First-principles data

Compound	Space group	Case	Theory	Co–F distance in the lowest-energy configuration found [angstrom]
Cu	Fm-3m	Co-F pair (Co on Cu's site and F on Cu's site), 108-site supercell	DFT (r2SCAN)	2.09